Simulation summary

Q: What does HISS give for amorphous InGaZnO4 (quenching rate = 3 K/ps) containing one interstitial O2 molecule (at a site beside a void where it rests at charge 0 as a triplet O2 molecule, with O bonded to Zn at 2.43 Å, and O bonded to no metal, Fermi level at the conduction band minimum, against O2 gas) (remark: a learned potential made the glass; not checked against measurements, and a related check on crystals missed; without dispersion; one site in one model; includes a lasting rearrangement of the glass)?
A: The E_form, charge state 0 is 0.93 eV.

Q: What does PBEsol ΔSCF on r²SCAN+rVV10 geometries give for an F atom (in C2F4; bonded to C; one of 4 alike) of reacted C2F4 (turned into C2HF4O (with OH from the slab, on Si)) on OH-terminated α-cristobalite SiO2(101) bearing 4.9 single Si–OH groups per square nanometer (coverage 0.61 per nm²) (remark: its lab check passed, but had no case like this; other products may be lower)?
A: The F 1s BE (vs. E_vac of the adsorbate-free surface, one-point calibration to experiment) is 692.65 eV.